DFT results

Compound; Space group; System; Theory; Remark; Substitution energy E_sub [eV]
4H-SiC; P63mc; Ga substituting for Si (site 1 of 2), 1 in 16; PBE; -; 2.5
Bi3SbTe6; #160; germanium-for-bismuth substitution (site 2 of 3), 1 out of 12; r2SCAN+rVV10+SOC; doubtful: it includes the strain energy of another functional's geometry; 0.6